Calculated properties

According to DFT-r2SCAN, LaRhTe (P3m1, #156) has a NN Rh–Te separation of 2.63 angstrom and a NN La–Rh separation of 3.21 angstrom.
According to r2SCAN + spin-orbit coupling, K2CN2 (C2/m, #12) has a spin-splitting energy ΔE (VB) of 0.00 meV, a valence-band spin-splitting constant of 0.00 eV Å, a conduction band spin-splitting energy of 0.00 meV and a CB spin-splitting coefficient α of 0.00 eV Å.